Calculated properties

decomposition of surface-bound RhCl(PF3)2 to surface-bound Rh(PF3)2 and chlorine adatom on Rh(100) by harmonic transition-state theory on rev-vdW-DF2 (remark: this method missed its lab check on barriers; a bond is so stretched that an adsorbate may be little more than its pieces; it probably has a faster way to split) → log10 of the forward rate constant in s⁻¹ (200 °C) 9.9, log10 of the forward rate constant in s⁻¹ (300 °C) 10.3, log10 of the forward rate constant in s⁻¹ (400 °C) 10.5